First-principles data

Compound & System & Method & Remark & Transition level above valence band of amorphous In2O3 (+2/+1) [eV] & Transition level below conduction band of amorphous In2O3 (+2/+1) [eV] & Transition level above valence band of amorphous HfO2 (+2/+1) [eV] & Transition level below conduction band of amorphous HfO2 (+2/+1) [eV] \\
\hline
O interstitial near the amorphous HfO₂/amorphous In₂O₃ interface & 2.4 Å deep in amorphous HfO₂ measured from interface 1, +2 state with 1 Hf and 2 O neighbours, -2 state with 2 Hf and 2 In neighbours & HSE & one site in one model; the glass itself may hold the carrier; the defect moves or rebonds away from this site; its depth differs with its charge; this method missed its lab check & 0.51 & 1.52 & 0.81 & 4.75 \\